Computed values

MnFe₄Al₃ in P4/mmm, no. 123 by PET-OMat-S (machine-learned potential) (remark: without LO-TO splitting) → highest phonon wavenumber at q = 0 (without LO–TO splitting) 355 cm-1
YFeGa in P4/nmm, no. 129 by MACE-MPA-0 (machine-learned potential) → mean atomic volume 19.1 Å³ per atom
Fe₂CoPdNi₄ in P4/mmm, no. 123 by SevenNet-0 (machine-learned potential) → formation energy 0.02 eV/atom
C₁₄H₁₂N₂O₄ in P1̄, no. 2 by HSE06+D3(BJ) (remark: doubtful) → hole conductivity effective mass (directional harmonic mean) 3.520 m_0